Computed values

r²SCAN run on Mo3Pd13 (Amm2), neutral Mo vacancy (next to 1 Mo and 11 Pd), 32-atom cell, Mo-rich finished: formation energy = 1.40 eV